Calculated properties

Task: estimate the RPBE//rev-vdW-DF2 result for Zn* on Mo(110) with 14.3 pre-adsorbed Zn* per nm² (1.75 nm² of surface per periodic cell) (remark: the same calculation in rev-vdW-DF2 missed its lab check on clean surfaces; the clean surface's cell may differ in width).
Answer: change in adsorption energy from the clean surface (positive if weaker) 0.83 eV

Task: estimate the rev-vdW-DF2 result for HCHO adsorbed on Ru(0001) precovered with 1.9 (EtCp) per nm² (1.59 nm² cell) (remark: this method missed its lab check on clean surfaces; the clean surface's cell may differ in width).
Answer: change in adsorption energy from the clean surface (positive if weaker) 0.00 eV

Task: estimate the rev-vdW-DF2 result for MeCp-precovered Rh(111) (1.9 ligands/nm²) with adsorbed N2H4 (1.57 nm² of surface per periodic cell) (remark: this method missed its lab check on clean surfaces; the clean surface's cell may differ in width).
Answer: change in adsorption energy from the clean surface (positive if weaker) 0.42 eV

Task: estimate the RPBE//rev-vdW-DF2 result for Ir(CH2CHCH2)(CO)3 adsorbed on Ir(111) precovered with 5.6 NH per nm² (1.61 nm² cell) (remark: the same calculation in rev-vdW-DF2 missed its lab check on clean surfaces; a bond is so stretched that an adsorbate may be little more than its pieces; a ligand is bound by another atom than usual; the layer rearranges into a higher form than its reference, and a lower one may exist; an adsorbed state may be short-lived; it may split as it lands; the layer has a lower arrangement that the search missed; the search may have missed a lower arrangement of the layer).
Answer: change in adsorption energy from the clean surface (positive if weaker) 1.34 eV